Calculated properties

Formula & Symmetry & Case & Functional & Remark & Result \\
\hline
Bi2SbAu3F18 & Immm, #71 & - & r2SCAN & doubtful: it includes the strain energy of another functional's geometry & formation energy referenced to the Fm-3m phases of SbAuF6 and BiAuF6 -45.78 meV/atom \\
FeCoNi & Pnma, #62 & (001) surface plane, 7.4 Å film & HISS & doubtful: it includes the strain energy of another functional's geometry & E_surf 1.5 J/m² \\
AuBi & Fm-3m, #225 & - & r2SCAN & - & E_form 0.0 eV atom⁻¹ \\
TaMoC2 & P3, #143 & Zr substituting for Ta (site 1 of 3), 1 in 9 & MS-B86bl & doubtful: it includes the strain energy of another functional's geometry & energy of substitution 0.5 eV \\
AlB2-type yttrium diboride & P6/mmm, #191 & (10-11) surface plane, 6.8 Å film & SG4 & - & mean density of states in a window of roughly ±0.2 eV centred on EF 0.449 states/eV per atom \\
V7Al & R-3m, #166 & Ge substituting for Al, 1 in 4 & PBEsol & - & energy of substitution -0.5 eV \\
Ag2Ga2SSe3 & C2, #5 & In substituting for Ga, 1 in 8 & HSE06 & doubtful: it includes the strain energy of another functional's geometry & energy of substitution 0.2 eV \\
Hf5C4N & Immm, #71 & (010) surface plane, 4.6 Å film & optB88-vdW & doubtful: it includes the strain energy of another functional's geometry & E_surf 2.2 J/m² \\
NiPo & P63/mmc & (10-10) surface, 10.8 Å film & HSE12s & - & mean density of states in a window of roughly ±0.2 eV centred on EF 0.452 states/eV per atom \\
Ba2Ag & P-3m1 & - & r2SCAN & - & lattice parameter a 4.829 Å; c lattice constant 7.810 Å \\
Co9B2Ge4 & I-42m, #121 & neutral O interstitial, 30-atom cell, from the pure elements & r2SCAN+rVV10 & doubtful: it includes the strain energy of another functional's geometry & formation energy 0.5 eV \\
MgNi2Ga & P4/mmm & (110) surface, 4.1 Å film & HISS+SOC & doubtful & mean density of states in a window of roughly ±0.2 eV centred on EF 0.486 states/eV per atom \\
ScPt2Ga7 & Fmmm, #69 & - & rev-vdW-DF2 & - & mean density of states in a window of roughly ±0.4 eV centred on EF 0.278 states/eV per atom \\
Cu2Ge & P4/nmm, #129 & - & BEEF-vdW & - & mean density of states in a window of roughly ±0.4 eV centred on EF 0.326 states/eV per atom \\
WPd12 & Im-3, #204 & neutral Pd vacancy, 26-atom cell, W-rich & PBEsol & - & formation energy 1.6 eV \\
ordered Hf1.5Ti1.5Si2 & Amm2, #38 & - & SOGGA & - & mean density of states in a window of roughly ±0.4 eV centred on EF 0.683 states/eV per atom; formation energy referenced to the P4/mbm phases of Hf3Si2 and Ti3Si2 32.48 meV/atom \\
Ti2N2O & Cmc21, #36 & (010) surface plane, 6.0 Å film & r2SCAN & - & computed smallest valence-to-conduction band gap at the same k-point 2.555 eV \\
PtAg3 & Pm-3m, #221 & Au substituting for Ag, 1 in 24 & r2SCAN & - & energy of substitution -0.1 eV \\
PdAu5Cu8 & Cmmm, #65 & - & r2SCAN & - & E_form 0.0 eV atom⁻¹ \\
dittmarite-type KH2MnPO5 & - & - & r2SCAN & not the ground state; doubtful & direction-averaged hole mass mh (harmonic mean) 2.354 m₀ \\
TiNb2Mo5 & I4/mmm & Cr substituting for Mo (next to 2 Mo, 4 Nb and 2 Ti), 5% Cr & r2SCAN & doubtful: the k-mesh, or the interpolation on it, may be too coarse & mean density of states in a window of roughly ±0.4 eV centred on EF 0.785 states/eV per atom \\
Mn2CoZn & P4mm, #99 & Cu substituting for Co, 1 in 8 & PBEsol & doubtful & energy of substitution 0.0 eV \\
MgHfCuZn & F-43m & (110) surface, 6.7 Å film & r2SCAN+SOC & - & computed band gap 0.0 eV \\
HfZrMo4O16 & C2/m, #12 & - & r2SCANh & doubtful: it includes the strain energy of another functional's geometry & formation energy referenced to the C2/m phases of ZrMo2O8 and HfMo2O8 0.150 meV/atom \\
LiCo6Ge6 & P-31m, #162 & Sb substituting for Ge (site 3 of 3), 1 in 18 & HSE06 & - & mean density of states in a window of roughly ±0.4 eV centred on EF 0.218 states/eV per atom \\
WPd3 & I4/mmm, #139 & (100) surface plane, 3.8 Å film & MACE-MPA-0 (machine-learned potential) & - & E_surf 1.8 J/m² \\
Fe2Al & I41/amd, #141 & (001) surface plane, 11.2 Å film & MEAM (force field) & - & E_surf 1.8 J/m² \\
ordered Hf0.8Zr0.2C & I4/m, #87 & - & PBEsol & - & mean density of states in a window of roughly ±0.2 eV centred on EF 0.138 states/eV per atom; Hill shear modulus 188.5 GPa; VRH-averaged elastic modulus E 450.6 GPa; C11 519.5 GPa; C12 114.9 GPa; C13 104.9 GPa \\
Mg2MnAu9 & P4/mmm, #123 & neutral Au vacancy (site 2 of 4), 24-atom cell & r2SCAN & - & mean radial displacement of the defect's first coordination shell (positive outward) -0.043 Å; displacement d_max of the most displaced host atom 0.080 Å \\
Cd3Zn4Te7 & R3m, #160 & neutral Cd vacancy (site 3 of 3), 42-atom cell & HSE06 & - & computed energy gap between occupied and unoccupied states 0.000 eV \\
alpha-iron disilicide & - & Re substituting for Si, 1 in 16 & PBEsol+DMFT & - & long-time d-shell moment in the paramagnet (maximum over sites) 0.222 μ_B; largest equal-time local magnetic moment of any d shell 1.603 μ_B \\
BaPtZn & P63/mmc & neutral Zn-on-Pt antisite, 36-atom cell, from the pure elements & BEEF-vdW & doubtful: it includes the strain energy of another functional's geometry & formation energy 1.6 eV \\